Formula & Space group & System & experimental value & Method & Result \\
\hline
Ti$_{2}$Nb$_{2}$SeS & Imma & - & - & r2SCAN+D3(BJ) & a 4.698 angstrom; cell length b 4.706 angstrom; lattice parameter c 19.02 angstrom; D$_{calc}$ 6.203 g/cm3; mean NN distance 2.565 angstrom; minimum first-shell distance around Nb 2.578 angstrom \\
AsF3 & Pna21 & at 4.5 GPa & - & r2SCAN+D3(BJ) & a 6.346 angstrom; cell length b 4.770 angstrom; lattice parameter c 6.836 angstrom; D$_{calc}$ 4.234 g/cm3; mean NN distance 1.755 angstrom; minimum first-shell distance around As 1.751 angstrom \\
RhPtZnIn & Pmmm & - & - & r2SCAN meta-GGA & a 3.506 angstrom; cell length b 4.161 angstrom; lattice parameter c 4.228 angstrom; D$_{calc}$ 12.88 g/cm3; mean NN distance 2.720 angstrom \\
Ga$_{2}$AlAs$_{3}$ & P3m1 & +3.6% biaxial strain in the (0001) plane & - & HSE06 hybrid DFT & a 4.153 angstrom; lattice parameter c 19.54 angstrom; D$_{calc}$ 4.451 g/cm3; mean NN distance 2.479 angstrom; minimum first-shell distance around Al 2.477 angstrom; longest Al bond length in the first coordination shell 2.516 angstrom \\
AgSbS & C2/m & at 1.5 GPa & - & r2SCAN meta-GGA & a 7.402 angstrom; cell length b 4.385 angstrom; lattice parameter c 8.649 angstrom; D$_{calc}$ 6.194 g/cm3; mean NN distance 2.495 angstrom; minimum first-shell distance around Sb 2.499 angstrom \\
Mo$_{3}$WO$_{12}$ & P1 & -3% biaxial strain in the (001) plane & - & r2SCAN meta-GGA & a 4.989 angstrom; cell length b 5.118 angstrom; lattice parameter c 7.935 angstrom; D$_{calc}$ 5.440 g/cm3; mean NN distance 1.760 angstrom; out-of-plane strain ε$_{⊥}$ for the (001) orientation 1.865 % \\
HgMg$_{3}$Se$_{3}$Te & P3m1 & -2.4% biaxial strain in the (11-20) plane & - & HSE06 hybrid DFT & a 4.300 angstrom; lattice parameter c 13.65 angstrom; D$_{calc}$ 4.731 g/cm3; mean NN distance 2.605 angstrom; minimum first-shell distance around Hg 2.658 angstrom; longest Hg bond length in the first coordination shell 2.758 angstrom \\
anatase HfO$_{2}$ & I4$_{1}$/amd & -2% uniaxial strain along [001] & unstrained HfO2 (tetragonal, P42/nmc): density 10.01 g/cm³ (theoretical density) & r2SCAN meta-GGA & a 4.003 angstrom; lattice parameter c 10.27 angstrom; D$_{calc}$ 8.501 g/cm3; mean NN distance 2.054 angstrom; minimum first-shell distance around Hf 2.054 angstrom; longest Hf bond length in the first coordination shell 2.103 angstrom \\